Crystal; Symmetry; Functional; n-type doping limit below the CBM [eV]
RbSbOF4; P21/m, #11; the study of doping limits (r2SCAN+rVV10, against HSE06's band edges); 0.23